First-principles data

When a Mg-for-Ga substitution next to a Ga vacancy in wurtzite gallium nitride (net spin 3 μB at charge -1 and 2 μB at charge -2) is calculated with hybrid DFT (HSE06) (remark: the spin is unsure; the pair isn't bound at some charges; the carrier moves to other atoms on the way, and a lower barrier may exist; such barriers missed their lab check, and real ones can be far lower), the E_b,p (classical, CC diagram, q = -2 before capture) is 1.70 eV and the Marcus barrier for hole capture in charge state -2 is 0.69 eV.
When a C-for-O substitution next to a La-for-Hf substitution in monoclinic hafnium oxide (space group P2₁/c) (on the O site with 4 Hf neighbours at a mean 2.20 Å, net spin 1 μB at charge -2 and 0 μB at charge -3, in a metastable form at charge -3) is calculated with DFT (r2SCAN) (remark: the pair isn't bound at some charges; the host also self-traps holes; such barriers missed their lab check, and real ones can be far lower), the E_b,p (classical, CC diagram, q = -3 before capture) is 1.59 eV and the Marcus barrier for hole capture in charge state -3 is 1.51 eV.
We ran DFT (r2SCAN) on a C-for-O substitution next to interstitial H in ordered Hf₀.₅Zr₀.₅O₂ (space group Pc) (on the O site with 2 Hf + 1 Zr neighbours at a mean 2.11 Å, net spin 1 μB at charge +2 and 0 μB at charge +1, in a metastable form at charge +1) (remark: it has rearranged away from the named sites; one charge is never the lowest (negative U); such barriers missed their lab check, and real ones can be far lower) and found that its classical activation energy for electron capture at charge +2, from the CC diagram is 0.92 eV and its Marcus barrier for electron capture in charge state +2 is 0.78 eV.
We ran DD-r²SCAN on a F-for-O substitution next to interstitial H in alpha-quartz silica (space group P3₂21) (net spin 1 μB at charge +1 and 0 μB at charge 0) (remark: one charge is never the lowest (negative U); one vibration describes it poorly; from an extrapolated curve; such barriers missed their lab check, and real ones can be far lower) and found that its E_b,p (classical, CC diagram, q = 0 before capture) is 0.06 eV.
We ran hybrid DFT (HSE06) on a W-for-Si substitution in β-silicon carbide (net spin 1 μB at charge +1 and 2 μB at charge 0) (remark: such barriers missed their lab check, and real ones can be far lower) and found that its classical activation energy for electron capture at charge +1, from the CC diagram is 0.02 eV, its Marcus barrier for electron capture in charge state +1 is 0.02 eV and its Marcus barrier for hole capture in charge state 0 is 1.71 eV.
When a N-for-O substitution in zircon-type hafnium silicate (net spin 1 μB at charge +2 and 0 μB at charge +1, in a metastable form at charge +2) is calculated with DD-r²SCAN (remark: one charge is never the lowest (negative U); the same atoms are lower as another defect; the spin is unsure; from an extrapolated curve; such barriers missed their lab check, and real ones can be far lower), the E_b,p (classical, CC diagram, q = +1 before capture) is 0.01 eV.
When interstitial H in hexagonal boron nitride (net spin 1 μB at charge 0 and 0 μB at charge -1) is calculated with DFT (r2SCAN) (remark: one charge is never the lowest (negative U); such barriers missed their lab check, and real ones can be far lower), the classical activation energy for electron capture at charge 0, from the CC diagram is 0.66 eV, the Marcus barrier for electron capture in charge state 0 is 1.06 eV, the E_b,p (classical, CC diagram, q = -1 before capture) is 1.38 eV and the Marcus barrier for hole capture in charge state -1 is 0.40 eV.
When interstitial O in hexagonal La2O3 (space group P-3m1) (net spin 0 μB at charge 0 and 1 μB at charge -1, in a metastable form at charge 0) is calculated with HISS (remark: a lower electronic state was found; one charge is never the lowest (negative U); one vibration describes it poorly; from an extrapolated curve; such barriers missed their lab check, and real ones can be far lower), the classical activation energy for electron capture at charge 0, from the CC diagram is 0.16 eV and the Marcus barrier for electron capture in charge state 0 is 0.04 eV.
We ran hybrid DFT (HSE06) on C on O's site in MgO (space group Fm-3m) (net spin 1 μB at charge +5 and 0 μB at charge +4) (remark: it has rearranged away from the named sites; one charge is never the lowest (negative U); an unsure charge correction; such barriers missed their lab check, and real ones can be far lower) and found that its E_b,p (classical, CC diagram, q = +4 before capture) is 0.42 eV and its Marcus barrier for hole capture in charge state +4 is 0.41 eV.
We ran HISS on a Mo-for-Ti substitution in rutile titanium dioxide (net spin 0 μB at charge +2 and 1 μB at charge +1) (remark: depends on the cell's size; from an extrapolated curve; such barriers missed their lab check, and real ones can be far lower) and found that its classical activation energy for electron capture at charge +2, from the CC diagram is 0.06 eV.
When a Hf-for-Ga substitution next to a Ga vacancy in monoclinic gallium oxide (on the Ga site with 4 O neighbours at a mean 1.84 Å and the Ga site with 4 O neighbours at a mean 1.84 Å, net spin 1 μB at charge -1 and 0 μB at charge -2, in a metastable form at charge -2) is calculated with HISS (remark: it has rearranged away from the named sites; one charge is never the lowest (negative U); such barriers missed their lab check, and real ones can be far lower), the classical activation energy for electron capture at charge -1, from the CC diagram is 0.19 eV and the Marcus barrier for electron capture in charge state -1 is 0.20 eV.
When a Se-for-O substitution in bixbyite indium oxide (net spin 1 μB at charge +1 and 0 μB at charge 0) is calculated with hybrid DFT (HSE06) (remark: one charge is never the lowest (negative U); such barriers missed their lab check, and real ones can be far lower), the classical activation energy for electron capture at charge +1, from the CC diagram is 0.00 eV and the Marcus barrier for electron capture in charge state +1 is 0.01 eV.
We ran hybrid DFT (HSE06) on a N-for-O substitution in theta-alumina (space group C2/m) (on the O site with 4 Al neighbours at a mean 1.93 Å, net spin 1 μB at charge 0 and 0 μB at charge -1, in a metastable form at charge 0) (remark: the carrier changes its orbital on the way; such barriers missed their lab check, and real ones can be far lower) and found that its classical activation energy for electron capture at charge 0, from the CC diagram is 1.35 eV, its Marcus barrier for electron capture in charge state 0 is 1.49 eV and its Marcus barrier for hole capture in charge state -1 is 0.02 eV.
When a C-for-O substitution in wurtzite zinc oxide (net spin 2 μB at charge 0 and 1 μB at charge -1) is calculated with hybrid DFT (HSE06) (remark: from an extrapolated curve; such barriers missed their lab check, and real ones can be far lower), the E_b,p (classical, CC diagram, q = -1 before capture) is 0.78 eV.
We ran hybrid DFT (HSE06) on Sn on Zr's site in monoclinic ZrO2 (space group P21/c) (net spin 0 μB at charge 0 and 1 μB at charge -1) (remark: one charge is never the lowest (negative U); from an extrapolated curve; such barriers missed their lab check, and real ones can be far lower) and found that its classical activation energy for electron capture at charge 0, from the CC diagram is 0.03 eV and its Marcus barrier for electron capture in charge state 0 is 0.05 eV.
We ran DD-r²SCAN on an O-for-N substitution next to interstitial H in wurtzite aluminum nitride (space group P6₃mc) (net spin 1 μB at charge +1 and 0 μB at charge 0) (remark: one charge is never the lowest (negative U); such barriers missed their lab check, and real ones can be far lower) and found that its classical activation energy for electron capture at charge +1, from the CC diagram is 1.35 eV, its Marcus barrier for electron capture in charge state +1 is 1.70 eV, its E_b,p (classical, CC diagram, q = 0 before capture) is 0.13 eV and its Marcus barrier for hole capture in charge state 0 is 0.03 eV.